molybdenum antimonide (Im-3m) by LDA → cell volume per atom 21.4 Å³ per atom
B1 H8 K1 O7 (P-1) by HSE06@PBE → calculated minimum direct band gap 6.273 eV
Ga5InN6 (gallium indium nitride) (P2/m) by MACE-MPA-0 (machine-learned potential) → cell volume per atom 10.7 Å³ per atom
CuGaAsCl (I212121), -0.8% biaxial strain in the (100) plane by PET-OMat-S (machine-learned potential) → cell volume per atom 22.8 Å³ per atom